Crystal; System; Functional; Remark; Quadrupole coupling eQVzz/h of ⁹⁵Mo [MHz]
3C-CSi; Mo dopant on a Si site (Mo_Si), 3C polytype, charge 0, spin 1, about Td symmetry, nucleus: Mo with 4 C at 2.03 Å, part of the defect and with the most spin; PBEsol on HSE06 geometries; not checked against measurements; 0.00